Computed values

Within PBE0, SiGe7 (Pmm2) (+2% biaxial strain in the (100) plane) (remark: doubtful: the run may have ended in a false, metastable or unconverged electronic or spin state) is found to have a calculated lowest direct bandgap of 0.476 eV. ordered MoReS<sub>3.5</sub>Se<sub>0.5</sub> (P3m1, no. 156) was studied in PBE (remark: doubtful: it includes the strain energy of another functional's geometry), where its E<sub>f</sub> equals -0.6 eV per atom.